hybrid DFT (HSE06) predicts that a defect pair of substitutional Cd on the Ga site and substitutional Cd on the Ga site in wurtzite GaN has a complex binding energy (Cd_Ga⁰ + Cd_Ga⁺ -> (Cd_Ga-Cd_Ga)⁺, energy cost of separating the pair) of 0.25 eV, a complex binding energy (Cd_Ga⁰ + Cd_Ga⁰ -> (Cd_Ga-Cd_Ga)⁰, energy cost of separating the pair) of 0.21 eV, a complex binding energy (Cd_Ga⁻ + Cd_Ga⁰ -> (Cd_Ga-Cd_Ga)⁻, energy cost of separating the pair) of 0.30 eV and a complex binding energy (Cd_Ga⁻ + Cd_Ga⁻ -> (Cd_Ga-Cd_Ga)²⁻, energy cost of separating the pair) of -0.56 eV.
r2SCAN with HSE06 band edges predicts that Ni on Al's site in AgAlSeS in Cc (remark: further charges may be stable) has a zero-phonon line (ZPL) for electron capture at q = 0 of 1.52 eV, a relaxation energy E_rel (electron capture, initial charge 0) of 0.23 eV, a mean phonon energy ħω for electron capture at q = 0 of 29 meV, a lower limit on the Huang–Rhys factor for electron capture by a center of charge 0 of 8.0, a classical electron capture barrier for charge state 0 of 1.77 eV and a photoluminescence peak energy for radiative recombination of a conduction-band electron with the defect in charge state 0 of 1.29 eV.
r2SCAN with HSE06 band edges gives substitutional As on the Te site in ternary skutterudite Co₂Ge₃Te₃ (site 18f at 0.05 0.6 0.6, in the growth that favours it most) (remark: further charges may be stable) a formation energy ΔE_f with the Fermi level at the center of the bandgap of 0.19 eV.
DFT (r2SCAN) predicts that the Zr₁₀Al₆O (10-10) surface in No. 162 (2 Al termination above 2 Zr) has a directionally averaged tensile surface stress of 2.6 N/m.
DFT (r2SCAN) predicts that the FeB-type HfSi (210) surface (Si termination above Hf) has a Δz of surface Si (positive away from the slab center) of 0.11 Å.
hybrid DFT (HSE06) gives the CaZnO₂ (110) surface in No. 33 (ZnO termination above ZnO, from the bulk band edges) a CBM depth below vacuum of 3.65 eV.
r2SCAN with HSE06 band edges gives substitutional N on the O site in ordered Ge₀.₅Si₀.₅O₂ in No. 152 (site 6c at 0.13 0.72 0.79) an emission FWHM at 300 K for hole capture in charge state -1 of 0.78 eV.
r2SCAN with HSE06 band edges predicts that an In vacancy in In₂Ti₂O₇ in No. 12 has a number of unpaired electrons per defect of charge -3 of 0.00.
DFT (r2SCAN) gives the (001) surface of LaNiRhSbP in P4/nmm (ending in Sb over 2 Ni) a work function Φ of 4.53 eV.
hybrid DFT (HSE06) predicts that Al on Hf's site next to Al on Hf's site in HfZrO4 in Pc (an ordered alloy) (remark: the host may rearrange around Al_Hf–Al_Hf(0)) has an E(0/2−) - E_VBM of 1.70 eV and an E_CBM - E(0/2−) of 3.89 eV.
DFT (r2SCAN) gives a neutral Ba vacancy in Ba6Ag3Au in P21/m (site 2e at 0.74 0.25 0.68, Ba-rich) a ΔE_f of 1.15 eV.
r2SCAN with HSE06 band edges gives a Cd vacancy in wurtzite-stannite Cu₂CdSiS₄ (in the growth that favours it most) (remark: further charges may be stable) a formation energy at the VBM for charge state -1 of 2.38 eV and a formation energy at the VBM for charge state -2 of 2.78 eV.
r2SCAN with HSE06 band edges gives a Ti vacancy in Tb₂Ti₂O₅S₂ in No. 139 (in the growth that favours it most) a formation energy ΔE_f with the Fermi level at the center of the bandgap of 4.22 eV.
r2SCAN with HSE06 band edges gives substitutional Eu on the Sr site in Sr₂V₂O₇ in No. 12 a ZPL energy for hole capture by the 0 charge state of 2.86 eV, a relaxation energy for hole capture in charge state 0 of 0.55 eV, a mean energy of the phonons coupled to hole capture by a centre of charge 0 of 70 meV, a HR factor S, lower limit (h⁺ capture, charge state 0) of 7.8, a classical hole capture barrier (q = 0) of 2.46 eV and a peak emission energy E_em for hole capture at charge 0 (if radiative) of 2.32 eV.
r2SCAN with HSE06 band edges gives substitutional vanadium on the Ta site in AgTaS₃ in No. 63 (in the growth that favours it most) a formation energy at the VBM for charge state +2 of 1.86 eV, a formation energy at the VBM for charge state +1 of 1.50 eV, a formation energy at the VBM for charge state 0 of 1.27 eV, a formation energy at the VBM for charge state -1 of 1.49 eV and a formation energy at the VBM for charge state -2 of 2.86 eV.
hybrid DFT (HSE06) predicts that the SrGa₂O₄ (100) surface in No. 14 (O termination above Sr, from the bulk band edges) has an ionization energy of 7.11 eV.